| Compound | Symmetry | System | experiment | Functional | Remark | Result |
|---|---|---|---|---|---|---|
| HCl adsorbed on the Cl-precovered (8.5 nm⁻²), Co/Si-terminated CoSi(100) surface | - | in-plane cell area 1.17 nm² | - | rev-vdW-DF2 | this method missed its lab check on clean surfaces; the surface itself rearranges; it binds differently on the clean surface | ΔE_ads relative to the clean surface (positive = weaker adsorption) 0.25 eV |
| elementary step BH2N(C(CH3)(NCH3))(CH3)* → BH2* + Me-amd* on the (111) surface of rhodium | - | Me-amd: N,N'-dimethylacetamidinate | - | r2SCAN+rVV10//rev-vdW-DF2 | the same calculation in rev-vdW-DF2 missed its lab check; the slab's lower magnetic state isn't used | Ea from the adsorbed reactant 0.86 eV; TS energy vs. gas-phase reactant -2.55 eV |
| normal spinel magnesium aluminum oxide | - | N_{i} | - | r2SCAN with HSE06 band edges | a lower state may be missing; the host's gap may be too narrow | charge-state transition level (1+/0) referenced to the VBM 2.68 eV; charge-state transition level (1+/0) under the CBM 4.50 eV; charge-state transition level (0/1-) referenced to the VBM 3.82 eV; charge-state transition level (0/1-) under the CBM 3.36 eV |
| the reaction Al(CH3CH(CH2)CH3)2* + RhCl3* → Al(CH3CH(CH2)CH3)2Cl* + RhCl2* on Al/Rh-terminated RhAl(110) | - | - | - | harmonic transition-state theory on rev-vdW-DF2 | this method missed its lab check on barriers; an adsorbate has partly split | common logarithm of the rate constant of the back reaction in s⁻¹ per site, at 300 °C and unit coverages -0.6 |
| amorphous Ga2O3 | - | O atom (bonded to 3 Ga; 3.16 Å from the defect) at an O vacancy holding one H (charge +1; as H on metal; the missing O was bonded to 3 Ga; nearest metals Ga at 1.7 Å, Ga at 1.9 Å, Ga at 2.5 Å, Ga at 3.1 Å and Ga at 3.5 Å) | - | HSE06 on r2SCAN geometries | such values missed their lab check; a learned potential made the glass | ¹⁷O NMR quadrupolar coupling parameter C_Q 6.20 MHz |
| SiO2 on strain-free, (001)-oriented Si0.75Ge0.25 | - | Ge atom (bonded to 4 Si at 2.37 to 2.40 Å; 2.5 Å into the Si0.75Ge0.25 from the interface) in a stack | - | hybrid DFT (HSE06) | one small model of the interface; the alloy is an ordered stand-in | germanium partial atomic charge (IAO scheme, ground state) -0.18 e |
| InGaZnO<sub>4</sub> | P2/m | substitutional Tc on the Ga site, no cation disorder, net spin moment per supercell 3 μB in charge state +1 and 4 μB in charge state 0 | - | DFT (r2SCAN) | one charge would lose its carrier to a band; such energies were too low in their lab check | vertical defect-to-conduction-band transition energy, initial charge 0 1.08 eV; Eem for hole capture at q = 0 (vertical, if radiative) 0.72 eV |
| Gd,Ti-codoped polar orthorhombic (Pca2_1) ZrO2 with Gd on 12.5% and Ti on 6.25% of the cation sites and compensating vacancies on 3.12% of the O sites | - | unstressed, one Zr26Gd4Ti2O62 SQS, uniform polarization inversion, SA-type oxygen displacement across the cation planes, Pbcm structure on the path | - | DFT-PBEsol | the same calculation in r2SCAN+rVV10 missed its lab check; the polar phase is strongly distorted; real films switch at far lower fields | theoretical intrinsic coercivity from the steepest slope of the polarization-reversal path, forward 14.9 MV/cm; homogeneous-switching coercive field from the path's steepest slope, backward 21.8 MV/cm |
| alpha-quartz silicon dioxide | - | (N_{O}–S_{O}) defect complex, charge state +1 | - | DFT (r2SCAN) | such values missed their lab check | initial-state O 1s core-level binding energy shift relative to the pristine crystal for an atom 3.6 Å from the defect center 0.62 eV; initial-state O 1s core-level binding-energy shift relative to the perfect crystal (single atom 3.9 Å from the defect center, lower value of the 2 inequivalent sites at that distance) 1.10 eV; O 1s BE shift vs. defect-free bulk in the initial-state approximation (single atom 3.9 Å from the defect centre, higher-valued of 2 environments at this distance) 1.29 eV; initial-state O 1s core-level binding energy shift relative to the pristine crystal for an atom 4.1 Å from the defect center 1.32 eV; initial-state O 1s core-level binding energy shift relative to the pristine crystal for an atom 4.5 Å from the defect center 1.37 eV |
| the gas-phase ion-pair formation e⁻ + GaH(OtBu) → Ga(OtBu)⁺ + H⁻ + e⁻ | - | - | - | CCSD(T)//ωB97X-D3(BJ) | not checked against measurements | thermodynamic energy threshold E_thr at 0 K 9.18 eV |
| clean (100) surface of silicon with p(2×2) ordering of buckled dimers | - | F atom (bonded to Si, and to Si of the surface) of intact adsorbed SiMe3F, adsorbed at a surface density of 0.85 × 10¹⁴ per cm² | - | r2SCAN ΔSCF on r2SCAN+rVV10 geometries | its lab check passed, but had no case like this; at best metastable, as a reacted form is lower | F 1s binding energy (referenced to the vacuum level of the adsorbate-free surface, calibrated to one measured line) 692.51 eV |
| β-Si3N4(0001) with surface densities of 6.0 nm⁻² for NH2 and 6.0 nm⁻² for NH | - | band of the Si-H stretch of SiH3 bonded to N (2 modes per cell) at the reacting site after the step N-H* + SiH3(NiPr2) → N-SiH3* + HNiPr2, in-plane cell area of 1.5 nm² | - | r2SCAN+rVV10 | the product may have lower forms | avg. bond length (stretching bonds) 1.488 angstrom; k∥ (Cartesian, interatomic, along the bond) 15.9 eV/Å² |
| platinum silicide (PtSi) | Pnma, no. 62 | (111) slab, outer planes as cut: Pt/Si/Si/Pt at depths of 0.0/0.1/0.2/0.3 Å, axes: 5.7 × 3.6 × 6.0 Å | PtSi (Pnma): work function 5.4 eV (300 K) | RPBE//rev-vdW-DF2 | not checked against measurements | work function 4.63 eV |
| the reaction TaF5* + SiH3* → TaF4* + SiH3F* on Si-terminated TaSi2(10-12) | - | - | - | RPBE//rev-vdW-DF2 | the saddle is only one stage's, and another may be higher; DFT didn't follow the whole path | Ea relative to separately adsorbed reactants 0.82 eV |
| gas-phase dissociative electron attachment e⁻ + SiMe2(NCO) → SiMe2 + NCO⁻ | - | - | - | r2SCAN-D4//ωB97X-D3(BJ) | not checked against measurements | thermodynamic energy threshold E_thr at 0 K 0.95 eV |
| Co (0001), bare | - | reaction Hf(NMe2)4 → C8H23HfN4* + H* (by C-H scission; Hf(NMe2)4 = tetrakis(dimethylamido)hafnium) at a full inhibitor layer of aniline (bound by aniline → C6H6N* + ½ H2; 2.0 per nm²), A = 1.47 nm² per cell | - | r2SCAN+rVV10 | not checked against measurements; the inhibitors move aside, over an unknown barrier | reaction energy with the products still adsorbed, referenced to the separated reactants -0.42 eV |